Simulation summary

We ran HSE on GaVTa in Imma and found that its mean atomic volume is 15.1 Å³/atom.

We ran r²SCAN on the (001) surface of Ti2NbPt3 in Imma (11.8 Å film) and found that its work function φ is 4.30 eV.

We ran r²SCAN on the (10-10) surface of La3FeAl3Si2 in P-62m (6.1 Å film) and found that its surface energy is 1.00 J/m².

When Mo$_4$W$_2$Nb(1 0 0) surface in I4mm (thickness t = 7.9 Å) is calculated with r²SCAN, the DOS near E$_F$ (about ±0.2 eV) is 1.042 states/eV per atom.